First-principles data

Calculations on MgPbS2 [Pmmn] with MACE-MPA-0 (machine-learned potential) yield a lowest zone-center optical phonon frequency (negative if imaginary) of -96.53 cm⁻¹. With DFT-PBEsol, we obtain for LaAu4Ag [F-43m] a lowest zone-center optical phonon frequency (negative if imaginary) of 39.56 cm⁻¹. With GAM, we obtain for WV4 [I4/m] a lowest zone-center optical phonon frequency (negative if imaginary) of 179.4 cm⁻¹. Calculations on Co7Al [Fm-3m] with MEAM (force field) yield a lowest zone-center optical phonon frequency (negative if imaginary) of -44.87 cm⁻¹. Calculations on C2H12Ga2N2 [P2_1/c] (at 8 GPa) with PET-OMat-S+D3(BJ) (machine-learned potential) yield a lowest zone-center optical phonon frequency (negative if imaginary) of 63.51 cm⁻¹. Calculations on AlIn6As2P5 [Cm] with SevenNet-0 (machine-learned potential) yield a lowest zone-center optical phonon frequency (negative if imaginary) of 50.07 cm⁻¹. With PET-OMat-S (machine-learned potential), we obtain for MoMnCa2O6 [I4/m] a lowest zone-center optical phonon frequency (negative if imaginary) of -142.8 cm⁻¹. Calculations on Sn4Ag3Co [P-3m1] with MACE-MPA-0 (machine-learned potential) yield a lowest zone-center optical phonon frequency (negative if imaginary) of 44.78 cm⁻¹.